Simulation summary

Calculations on H<sub>2</sub>O(ads) on Rh(211) with an initial acetylacetonate coverage of 1.7 per nm² (1.78 nm² cell, acac: acetylacetonate) with RPBE//rev-vdW-DF2 (remark: the same calculation in rev-vdW-DF2 missed its lab check on clean surfaces) yield an energy of adsorption (negative = exothermic) of -0.40 eV.
With rev-vdW-DF2//r2SCAN+rVV10, we obtain for the reaction WF6 → WF5* + F* (dissociative adsorption) on bare MgO(100) surface (1.41 nm² supercell) (remark: not checked against measurements) a binding energy before reaction (negative if bound) of -1.77 eV, a product energy referenced to the separated reactants of -2.73 eV and an energy of reaction from isolated reactants to product, at the best site identified of -3.11 eV.
Calculations on a Ta-on-Sn substitution paired with a Zn-on-Sn substitution in tetragonal rutile SnO<sub>2</sub> (charge 0, spin 1/2, about Cs symmetry, nucleus: Sn with 6 O at 2.03 to 2.09 Å, 4.82 Å from the atom with the most spin, mean of 2 alike) with hybrid DFT (HSE06) yield a ∫(ρ↑ − ρ↓) dV over the atom's Voronoi cell of 0.000 electrons.
Calculations on a P-on-Si substitution paired with a P-on-Si substitution in β-Si<sub>3</sub>N<sub>4</sub> (net spin moment: 0 μB for charge 0, 1 μB for charge -1) with HISS (remark: it has rearranged away from the named sites; one charge is never the lowest (negative U); such values missed their lab check) yield an E<sub>opt</sub> (vertical), electron photoionization to the conduction band from charge -1 of 3.55 eV and a vertical transition energy for radiative hole capture, initial charge state -1 of 3.07 eV.
With LC-ωPBE-D3(BJ)/SMD//B3LYP-D4, we obtain for the breaking of the Si-N bond in a cluster model of SiCN, Si(OH)<sub>3</sub>-N(CH<sub>3</sub>)SiH<sub>3</sub>, on reaction with OH⁻ in the aqueous phase (1 M etchant, 3 more waters treated explicitly, associative channel) (remark: this method missed its lab check) a Gibbs free energy of the product complex relative to the separated reactants at 25 °C of -39.0 kJ/mol.
Calculations on Hf migration by the vacancy mechanism in OsAl (space group Pm-3m) (starting from Hf on Os's site and a vacancy of Os, whose lowest pair has Hf moved to Al's site) with PBEsol on r2SCAN geometries (remark: the same calculation in r2SCAN missed its lab check; an upper bound) yield a diffusion activation energy at constant vacancy concentration of 2.96 eV.
Calculations on NH<sub>2</sub>NH adsorbed on Ru(10-15) precovered with p-cymene at 0.6 molecules per nm² (1.69 nm² cell, cymene: p-cymene) with rev-vdW-DF2 (remark: this method missed its lab check on clean surfaces; the search may have missed a lower arrangement of the layer; the clean surface was searched harder than the layer; the clean surface's cell may differ in width) yield an adsorption energy relative to that on the clean surface (positive = destabilized) of 0.34 eV.
With rev-vdW-DF2//r2SCAN+rVV10, we obtain for the etch step (*Ge)GeF3 + HCl(g) → *GeH + GeClF3(g) (HCl breaking the last Ge-Ge back bond; once the site has reacted with 2 F2) on F-terminated Ge(111) with one F per top-layer Ge atom (1.25 nm² supercell) (remark: not checked against measurements; an adsorbed atom starts beneath the surface) an initial-state adsorption energy E<sub>ads</sub> (negative values indicate binding) of -0.21 eV and an overall reaction energy at the most favorable site found, separated reactants to separated products of -0.19 eV.
Calculations on orthorhombic Pca2₁ Hf<sub>0.5</sub>Zr<sub>0.5</sub>O<sub>2</sub> ((011) film, +1% biaxial strain, Hf<sub>16</sub>Zr<sub>16</sub>O<sub>64</sub> SQS cell, homogeneous polarization switching with polar and spacer layers interchanged) with r2SCAN+rVV10 yield a mean anion displacement between the two polarization states, relative to the cations of 0.559 Å and a path-averaged effective charge of an anion of -1.94 e.
With RPBE//rev-vdW-DF2, we obtain for the reaction RhCl3* + Si* → RhCl2* + SiCl* on Si-terminated MnP-type RhSi(011) (axes b < a < c) precovered with 12.6 Si per nm² (supercell area of 1.58 nm²) (remark: the surface itself rearranges; the layer rearranges into a higher form than its reference, and a lower one may exist; it may split as it lands; the barrier may be too high, as the path starts above the reactants' lowest state; the search may have missed a lower arrangement of the layer; further bonds break past the saddle) an energy barrier measured from the isolated adsorbed reactants of 2.38 eV.
Calculations on a Mn-on-Ga substitution paired with a Si-on-Ga substitution in gallium nitride GaN (charge +1, spin 2, about Cs symmetry, nucleus: Ga with 4 N at 1.94 to 1.98 Å, 3.19 Å from the atom with the most spin) with r2SCAN on HSE06 geometries yield a nuclear quadrupole coupling constant (NQCC) of gallium-69 of 8.53 MHz and a ∫(ρ↑ − ρ↓) dV over the atom's Voronoi cell of 0.006 electrons.
With PBEsol ΔSCF on r2SCAN+rVV10 geometries, we obtain for a C atom (in C6H19AlN3; bonded to 3 H and N; C-N 1.48 Å; one of 2 alike) of reacted Al(NMe2)3 (turned into C6H19AlN3 (with H from the slab, on O)) on Si(100)-(2×1), with one OH and one H on each dimer, and every OH on the same side of the row (coverage 0.85 per nm²) (remark: its lab check passed, but had no case like this; the surface is metastable, as it has a lower form; other products may be lower) a C 1s BE (vs. E<sub>vac</sub> of the adsorbate-free surface, one-point calibration to experiment) of 291.08 eV.
With optB86b-vdW on r2SCAN geometries, we obtain for dissolved Zr in RhAl (space group Pm-3m) (rich limits set by the pure elements or spontaneous vacancies, ignoring other compounds) (remark: the same calculation in r2SCAN missed its lab check; may not be converged with the cell's size; this route is in doubt) an equilibrium E<sub>a</sub> for Rh-vacancy-assisted diffusion from the ground-state site, Rh-rich of 9.11 eV and an activation energy for Rh-vacancy-mediated diffusion at equilibrium under Al-rich conditions, referenced to the most stable site of 3.92 eV.
With DFT (PBEsol), we obtain for a free-standing (100) nanofilm (thickness 1.73 nm) of Ni (space group Fm-3m) (10-layer slab at 300 K, current in the [001] direction) (remark: not checked against measurements; a lower magnetic state may have been missed) a conductance per unit width in the ballistic limit (Fermi energy shifted by -0.2 eV) of 34.9 G₀/nm, a conductance per unit width in the ballistic limit (Fermi energy shifted by -0.1 eV) of 35.5 G₀/nm, a conductance per unit width in the ballistic limit (Fermi energy shifted by +0.1 eV) of 35.4 G₀/nm and a conductance per unit width in the ballistic limit (Fermi energy shifted by +0.2 eV) of 29.3 G₀/nm.
Calculations on Al(N(CH3)2)3 adsorbed on Al/Sc-terminated Al3Sc(111) precovered with 7.9 Br per nm² (supercell area of 2.03 nm²) with rev-vdW-DF2 yield an adsorbate net charge from Bader charge analysis of 0.10 e, a Δφ on adsorption of -0.25 eV and a highest adsorbate normal-mode frequency (harmonic approximation) of 3008 cm⁻¹.
With r2SCAN with HSE06 band edges, we obtain for a Cu interstitial defect in rutile GeO<sub>2</sub> (space group P4<sub>2</sub>/mnm) (remark: a lower state may be missing; less sure for a partly filled d or f shell; an unsure finite-size correction; the host's gap may be too narrow) a charge-state transition level (+3/+2) referenced to the VBM of 0.36 eV and a charge-state transition level (+3/+2) under the CBM of 3.39 eV.
With r2SCAN ΔSCF, we obtain for an added Cl atom (bonded to 1 Al at 2.24 Å and 2 Hf at 2.59 to 2.63 Å; 1.9 Å into the amorphous HfO2 from the electrode's outer plane) at Cl on O's site (1.9 Å into the amorphous HfO2 from the electrode's outer plane) in a stack of non-crystalline HfO<sub>2</sub> confined between the (001) faces of two Ti<sub>3</sub>AlC electrodes (remark: atoms' shifts narrowly missed their lab check; one small model of the interface; the stack's own moments are left out; the oxide's binding energies are probably too high) a Cl 2p3/2 XPS peak position in binding energy (E<sub>F</sub> = 0, calibrated to one measured peak) of 200.48 eV.
With LAK on r2SCAN geometries, we obtain for an O atom (bonded to 3 Ga at 1.87 to 1.92 Å) in amorphous In-Ga oxide (In:Ga = 1:2) (defect-free, quenched sample 4) (remark: such values missed their lab check; a learned potential made the glass) a ¹⁷O C_Q of 5.09 MHz.
Calculations on a Ta-on-Zr substitution paired with an Y-on-Zr substitution in monoclinic ZrO<sub>2</sub> (charge -1, spin 1/2, about C1 symmetry, nucleus: Zr with 7 O at 2.05 to 2.28 Å, 3.43 Å from the atom with the most spin) with PBEsol on HSE06 geometries (remark: not checked against measurements) yield a quadrupolar coupling constant of ⁹¹Zr of -22.3 MHz.
Calculations on a pair of substitutional Ni and P atoms on the Cu sublattice of Cu (space group Fm-3m) (108-site supercell, pair separation 2.29 Å, lattice-site separation 2.53 Å, 4 common host neighbors) with PBEsol on rescaled r2SCAN geometries (remark: the same calculation in r2SCAN missed its lab check on indium's pairs in Cu and Ag) yield a binding energy of the complex (positive if association is favoured) of 0.147 eV.
With harmonic transition-state theory on optB88-vdW//rev-vdW-DF2, we obtain for WBr5* → WBr4* + Br* on the Si-terminated tetragonal WSi2(112) surface with 4.8 CH3/nm² preadsorbed (1.24 nm² cell) (remark: the same calculation in rev-vdW-DF2 missed its lab check on clean surfaces' barriers; the surface itself rearranges; the layer rearranges into a higher form than its reference, and a lower one may exist; any barrier to entering the layer is left out; may be too fast, as any rise to the separated fragments isn't counted) a log10(s<sub>r</sub>) at 300 °C, with s<sub>r</sub> the reactive sticking coefficient without blocking by the layer of -2.0.
With PBEsol on HSE06 geometries, we obtain for an Al substitutional paired with a N substitutional in C (space group Fd-3m) (charge +1, spin 1/2, about Cs symmetry, nucleus: C with 4 C at 1.49 to 1.56 Å, 1.49 Å from the atom with the most spin, mean of 2 alike) (remark: probably depends on the cell's size) an A<sub>iso</sub>(¹³C) of -3.48 MHz, an anisotropic ¹³C HFC A<sub>aniso</sub> (A∥ = A<sub>iso</sub> + 2A_aniso) of 1.73 MHz and a ∫(ρ↑ − ρ↓) dV over the atom's Voronoi cell of 0.010 electrons.
Calculations on zinc blende GaN with Zn on 12.5% of the cation sites and Sn on 12.5% of the cation sites (stress-free, one quasi-random Ga36Zn6Sn6N48 cell) with r2SCAN+rVV10 yield an effective coordination number of nitrogen of 3.9 and a mean N bond length of 1.969 Å.
With hybrid DFT (HSE06), we obtain for a Si vacancy near the interface of HfO2/SiO2 on Si0.75Ge0.25(001) strained to Si (4.5 Å into the Si0.75Ge0.25 from interface 4, the lower (001) face of Si0.75Ge0.25 against SiO2, at a site bonded to 1 Ge + 3 Si) (remark: one site in one model; this method missed its lab check) an isotropic 29Si hyperfine splitting constant of the atom bearing the most spin density, in the +1 charge state of -290.5 MHz.